Crystal  Symmetry  Functional  Remark  Result
tetragonal SrAgPO₄  I4̄, #82  PBEsol  -  electron effective mass m* 0.55 m₀
tetragonal Gd-Ti-Mn compound GdTi₂Mn₃  P4/mmm, #123  LDA  not the ground state  calculated energy band gap 0.00 eV